Computed values

[HSE06 hybrid DFT] HfZrO4 (Pc), La on Zr's site, polar orthorhombic phase, Hf and Zr in alternate (001) planes, charge +1, spin 1, about C1 symmetry, nucleus: Zr with 7 O at 2.02 to 2.28 Å, 6.76 Å from the atom with the most spin (remark: a lower, rearranged state exists; the defect's images may have set the spin's place): e²qQ/h (⁹¹Zr) = 35.2 MHz, asymmetry parameter of the electric-field-gradient (EFG) tensor = 0.81, spin density integrated over the atom's Voronoi cell = -0.013 electrons, net s-electron spin within the atom's projector augmented-wave sphere = -0.003 electrons, integrated d spin density inside the atomic PAW sphere = -0.010 electrons
[HSE06 hybrid DFT] monoclinic ZrO2 (P21/c), interstitial F next to interstitial H, charge -1, spin 1/2, about C1 symmetry, nucleus: Zr with 7 O at 2.11 to 2.30 Å and 1 H at 2.43 Å, with the most spin (remark: not checked against measurements; this charge is never the stable one; the sign means little, as η is near 1): e²qQ/h (⁹¹Zr) = 15.2 MHz, asymmetry parameter of the electric-field-gradient (EFG) tensor = 0.94
[PBEsol on HSE06 geometries] zircon (ZrSiO₄), silicon vacancy defect (Vac_Si), charge -3, spin 1/2, about Cs symmetry, nucleus: Zr with 8 O at 2.06 to 2.27 Å, 2.06 Å from the atom with the most spin (remark: this charge is never the stable one; the sign means little, as η is near 1): e²qQ/h (⁹¹Zr) = 30.3 MHz
[HSE06 hybrid DFT] silicon, interstitial zirconium atom (Zrᵢ), charge 0, spin 1, about C3v symmetry, nucleus: Zr with 10 Si at 2.48 to 2.83 Å, part of the defect and with the most spin (remark: not checked against measurements; the ground state is unsure; not fully relaxed): e²qQ/h (⁹¹Zr) = 9.41 MHz, asymmetry parameter of the electric-field-gradient (EFG) tensor = 0.00